compound; symmetry; case; method; remark; specific surface energy [J/m^2]
HfIrCuAl; F-43m; (110) surface, 8.8 Å film; vdW-DF-cx; doubtful: it includes the strain energy of another functional's geometry; 2.1
ZnCs2Si(010) surface; Cmcm, #63; 15.5 Å film; PBEsol; -; 0.4
PdZr6Se2(10-10) surface; P-62m, #189; 12.9 Å film; r²SCAN; -; 1.3
Al3GaW3Ge2(001) surface; C2, #5; 6.7 Å film; r²SCAN; -; 2.1
Al3CuY2(010) surface; Cm, #8; 8.9 Å film; r²SCAN; -; 1.4
Ti2TaMo3; P4mm; (110) surface, 6.7 Å film; EAM (force field); -; 1.9
NbK2FrO4(100) surface; I-42m, #121; 16.2 Å film; r²SCAN; -; 0.4
CuCsF3(100) surface; P4/mbm, #127; 9.7 Å film; LDA; doubtful: it includes the strain energy of another functional's geometry; 0.5